Calculated properties

Task: estimate the r²SCAN result for a neutral cobalt vacancy in CoRuTa (P6_3/mmc, #194) (36-atom supercell, elemental reference states).
Answer: E_f 0.68 eV